First-principles data

## zinc metal, (0001)-oriented slab, ~7 Å thick, outermost Zn replaced by Ga
PBEsol+SOC results
density of states within about 0.2 eV of the Fermi level: 0.428 states/eV per atom